Calculated properties

orthorhombic CaTi2O5 [Pbam, #55]
functional: r2SCANh
calculated band gap: 4.02 eV

tetragonal InGaTe5 [I-4, #82]
functional: hybrid DFT (HSE06)
calculated band gap: 1.67 eV

cubic bismuth oxide (Bi2O3) [Fd-3m, #227]
functional: r2SCAN+rVV10
calculated band gap: 2.95 eV
experiment: Bi2O3 (phase not stated): band gap = 2.8 eV (300 K, direct)

monoclinic Y2HfO5 [C2/c, #15]
functional: hybrid DFT (HSE06)
calculated band gap: 5.23 eV

ZnIn2As2I2 [Pmn21]
functional: r2SCAN+rVV10
calculated band gap: 0.47 eV

monoclinic barium metatantalate (BaTa2O6) [C2/m, #12]
functional: r2SCANh
calculated band gap: 5.40 eV
experiment: BaTa2O6 (orthorhombic): band gap = 4.1 eV

rhombohedral Ga2GeSe [R3m, #160]
functional: hybrid DFT (HSE06)
calculated band gap: 0.00 eV

cubic Ni2AlSi [Fm-3m, #225]
functional: DFT (r2SCAN)
calculated band gap: 0.00 eV

LaAl2N3 [Cmc21]
functional: DD-r2SCANH with spin-orbit coupling
calculated band gap: 3.25 eV

tetragonal Tl2Ca2Pb2Mg3Ge4S16 [I-42d, #122]
functional: hybrid DFT (HSE06)
calculated band gap: 3.21 eV

tetragonal CuAlAs2 [P-42_1m, #113]
functional: r2SCANh
calculated band gap: 1.02 eV

orthorhombic copper indium sulfide (CuInS2) [Pmc2_1, #26]
functional: hybrid DFT (HSE06)
calculated band gap: 1.19 eV
experiment: CuInS2 (chalcopyrite, I-42d): band gap = 1.54 eV